Computed values

cubic Cu<sub>3</sub>Au(111) on a hexagonal MoSe<sub>2</sub>(0001) substrate
functional: r²SCAN+rVV10
shortest film–substrate distance: 2.66 angstrom
dipole-induced potential shift at the interface: 0.69 eV

interface between α-FeSi<sub>2</sub> and CdSe(000-1)
functional: r2SCAN
specific interface energy γ<sub>i</sub>: 1.63 J/m²